Calculated properties

## stannite Cu2HgGeS4 [I-42m], Pb substituting for Ge, 1 in 4
HSE06 results
calculated widest band gap in the vicinity of the Fermi level: 0.661 eV
calculated highest occupied to lowest unoccupied eigenvalue gap: 0.661 eV
measured: undoped Cu2HgGeS4 (high-temperature orthorhombic, Pmn21): band gap = 1.6 eV

## LaCO [C2/m], Gd substituting for La, 1 in 8
HSE06 results
calculated widest band gap in the vicinity of the Fermi level: 4.438 eV
calculated highest occupied to lowest unoccupied eigenvalue gap: 4.438 eV
net spin magnetisation per cell: 7 μ_B
largest single-site spin moment (m_max): 6.941 μ_B